C6H9N3S2 (P21, no. 4)
functional: HSE06+D3(BJ)
calculated direct band gap: 2.765 eV
hole eff. mass (directional harmonic avg.): 2.386 m_e

SrPtO3 (P6322), on the lattice of CaPtO3
functional: TASK
calculated bandgap energy: 2.79 eV

HgCu5 (P4/mmm, no. 123)
functional: hybrid DFT (HSE06)
remark: doubtful: it includes the strain energy of another functional's geometry
formation energy: 0.06 eV per atom

Fe3Pt12Al (P4/mmm)
functional: PBEsol+DMFT
remark: not the ground state
calculated bandgap energy: 0.00 eV